First-principles data

Task: estimate the rev-vdW-DF2 result for the reaction Hf(cyclo[CCHCHCHCH])Cp(NH)Cl* → Hf(cyclo[CCHCHCHCH])Cp(NH)* + Cl* on Hf/N-terminated HfN(100).
Answer: stretched Hf-Cl bond length in the TS geometry (bond breaking) 2.96 Å, ν_imag of the transition state (magnitude, slab frozen) 24 cm-1, net adsorbate charge at the transition state from Bader analysis -1.31 e and ZPE difference between transition state and initial state 0.03 eV